Calculated properties

1. ZnO (zinc oxide), F_O-Sn_Zn, lowest formation energy configuration for each q: HSE06 (remark: the pair may not be bound; its two charges lie on unlike sites or axes; not checked against measurements) ε(+3/+1) − E_VBM at ΔV/V = -1.5% (hydrostatic) 1.427 eV, ε(+3/+1) − E_VBM at ΔV/V = +1.5% (hydrostatic) 1.583 eV, Fermi level above EV at which the stable charge state changes between +3 and +1, with -2% biaxial strain in the (001) plane 1.350 eV, Fermi level above EV at which the stable charge state changes between +3 and +1, with +2% biaxial strain in the (001) plane 1.662 eV, ε(+3/+1) − E_VBM for the lowest-energy orientation under [100] uniaxial stress at -1% strain 1.455 eV, ε(+3/+1) − E_VBM for the lowest-energy orientation under [100] uniaxial stress at +1% strain 1.505 eV
2. ZnSe (zinc selenide), Li_Zn-N_Se, lowest formation energy configuration for each q: HSE06 (remark: the pair may not be bound; not checked against measurements) ε(-1/-2) − E_VBM at ΔV/V = -1.5% (hydrostatic) 1.010 eV, ε(-1/-2) − E_VBM at ΔV/V = +1.5% (hydrostatic) 1.086 eV, ε(-1/-2) − E_VBM at -2% (001) biaxial strain, lowest-energy orientation 0.953 eV, ε(-1/-2) − E_VBM at +2% (001) biaxial strain, lowest-energy orientation 0.996 eV, ε(-1/-2) − E_VBM for the lowest-energy orientation under [110] uniaxial stress at -1% strain 0.992 eV, ε(-1/-2) − E_VBM for the lowest-energy orientation under [110] uniaxial stress at +1% strain 1.035 eV
3. α-alumina [#167], Ge_Al-La_Al, lowest formation energy configuration for each q: HSE06 (remark: the supercell may bias an open shell's anisotropy; not checked against measurements) ε(+2/+1) − E_VBM at ΔV/V = -1.5% (hydrostatic) 0.473 eV, ε(+2/+1) − E_VBM at ΔV/V = +1.5% (hydrostatic) 0.522 eV, Fermi level above EV at which the stable charge state changes between +2 and +1, with -2% biaxial strain in the (001) plane 0.514 eV, Fermi level above EV at which the stable charge state changes between +2 and +1, with +2% biaxial strain in the (001) plane 0.290 eV, ε(+2/+1) − E_VBM for the lowest-energy orientation under [100] uniaxial stress at -1% strain 0.520 eV, ε(+2/+1) − E_VBM for the lowest-energy orientation under [100] uniaxial stress at +1% strain 0.490 eV
4. cubic Sc2O3 [Ia-3], Zr on Sc's site next to interstitial H, in its lowest form at each charge: HSE06 (remark: the pair may not be bound; not checked against measurements) ε(0/-2) − E_VBM at ΔV/V = -1.5% (hydrostatic) 5.537 eV, ε(0/-2) − E_VBM at ΔV/V = +1.5% (hydrostatic) 5.431 eV, ε(0/-2) − E_VBM at -2% (001) biaxial strain, lowest-energy orientation 5.501 eV, ε(0/-2) − E_VBM at +2% (001) biaxial strain, lowest-energy orientation 5.317 eV, ε(0/-2) − E_VBM for the lowest-energy orientation under [110] uniaxial stress at -1% strain 5.479 eV, ε(0/-2) − E_VBM for the lowest-energy orientation under [110] uniaxial stress at +1% strain 5.450 eV
5. β-Ga2O3 [C2/m], Be on Ga's site next to Si on Ga's site, in its lowest form at each charge: HSE06 (remark: the supercell may bias an open shell's anisotropy; its two charges lie on unlike sites or axes; not checked against measurements) ε(+1/0) − E_VBM at ΔV/V = -1.5% (hydrostatic) 0.809 eV, ε(+1/0) − E_VBM at ΔV/V = +1.5% (hydrostatic) 0.874 eV, Fermi level above EV at which the stable charge state changes between +1 and 0, with -2% biaxial strain in the (001) plane 0.895 eV, Fermi level above EV at which the stable charge state changes between +1 and 0, with +2% biaxial strain in the (001) plane 0.685 eV, defect level E(+1/0) − Ev, uniaxially stressed along [100] to -1% strain 0.863 eV, defect level E(+1/0) − Ev, uniaxially stressed along [100] to +1% strain 0.813 eV
6. zircon-type hafnium silicate, F_O-La_Hf, lowest formation energy configuration for each q: HSE06 (remark: the supercell may bias an open shell's anisotropy; not checked against measurements) ε(+1/0) − E_VBM at ΔV/V = -1.5% (hydrostatic) 0.268 eV, ε(+1/0) − E_VBM at ΔV/V = +1.5% (hydrostatic) 0.308 eV, Fermi level above EV at which the stable charge state changes between +1 and 0, with -2% biaxial strain in the (001) plane 0.358 eV, Fermi level above EV at which the stable charge state changes between +1 and 0, with +2% biaxial strain in the (001) plane 0.226 eV, ε(+1/0) − E_VBM for the lowest-energy orientation under [100] uniaxial stress at -1% strain 0.317 eV, ε(+1/0) − E_VBM for the lowest-energy orientation under [100] uniaxial stress at +1% strain 0.289 eV
7. β-silicon nitride, Ti_Si-H_i, lowest formation energy configuration for each q: HSE06 (remark: the supercell may bias an open shell's anisotropy; not checked against measurements) ε(0/-1) − E_VBM at ΔV/V = -1.5% (hydrostatic) 2.978 eV, ε(0/-1) − E_VBM at ΔV/V = +1.5% (hydrostatic) 3.014 eV, Fermi level above EV at which the stable charge state changes between 0 and -1, with -2% biaxial strain in the (001) plane 2.953 eV, Fermi level above EV at which the stable charge state changes between 0 and -1, with +2% biaxial strain in the (001) plane 3.095 eV, ε(0/-1) − E_VBM for the lowest-energy orientation under [100] uniaxial stress at -1% strain 3.022 eV, ε(0/-1) − E_VBM for the lowest-energy orientation under [100] uniaxial stress at +1% strain 3.023 eV
8. m-hafnium oxide, Al_Hf-W_Hf, lowest formation energy configuration for each q: HSE06 (remark: the supercell may bias an open shell's anisotropy; its two charges lie on unlike sites or axes; not checked against measurements) ε(+1/0) − E_VBM at ΔV/V = -1.5% (hydrostatic) 3.226 eV, ε(+1/0) − E_VBM at ΔV/V = +1.5% (hydrostatic) 3.242 eV, Fermi level above EV at which the stable charge state changes between +1 and 0, with -2% biaxial strain in the (001) plane 3.315 eV, Fermi level above EV at which the stable charge state changes between +1 and 0, with +2% biaxial strain in the (001) plane 3.274 eV, defect level E(+1/0) − Ev, uniaxially stressed along [100] to -1% strain 3.270 eV, defect level E(+1/0) − Ev, uniaxially stressed along [100] to +1% strain 3.173 eV